Calculated properties

formula; symmetry; system; theory; remark; result
Nb2MoNi; P4/mmm, no. 123; Ta_Nb, 1/16 substitution; r2SCAN; doubtful: the result may have an error that comes from the set-up or the analysis; substitution energy -0.32 eV
Nb3Au; P4/mmm, no. 123; -; v2-sregTM; -; "electronic density of states near the Fermi level (within about 0.2 eV) 0.957 states/eV per atom; Fermi-surface average of vF 3.654 10⁵ m/s"
MgAg3Zn3; P63/m, no. 176; -; r2SCAN; -; electronic density of states near the Fermi level (within about 0.4 eV) 0.248 states/eV per atom
davemaoite (CaSiO3); Pm-3m, no. 221; Sr_Ca, with 12.5% strontium; evGW@r²SCAN; -; "calculated largest spacing between adjacent energy levels near the Fermi level 6.781 eV; calculated energy separation between the highest filled and lowest empty states 6.781 eV"
SrGe2; R-3m, no. 166; -; LAK; doubtful: it includes the strain energy of another functional's geometry; ΔHf -0.46 eV per atom
Ti3S5Te; P3m1, no. 156; V_Ti⁰ (site 3 of 3), 36-atom supercell; r²SCAN+D3(BJ); -; electronic density of states near the Fermi level (within about 0.4 eV) 0.267 states/eV per atom
BaInAlTe4; P4/nbm, no. 125; -; HSE06; -; calculated energy band gap 1.67 eV
LaZrSbO6; P312, no. 149; (11-20) surface plane, film 8.1 angstroms in thickness; HSE12s; -; calculated minimum direct energy gap 4.528 eV